Simulation summary

| compound | case | functional | remark | lowest-formation-energy charge state with the Fermi level at the valence band edge of amorphous Hf0.5Zr0.5O2 [e] | stable charge state with the Fermi level at the conduction band minimum of a-Hf0.5Zr0.5O2 [e] |
|---|---|---|---|---|---|
| interstitial hydrogen near the interface between amorphous Hf0.5Zr0.5O2 and the underlying amorphous SiO2 | 4.5 Å into the amorphous Hf0.5Zr0.5O2 from interface 1, bonded to 1 O at charge +2, bonded to 1 Hf + 1 Zr at charge -2 | TASK | one site in one model; shallow levels aren't counted; its depth differs with its charge | 1 | -2 |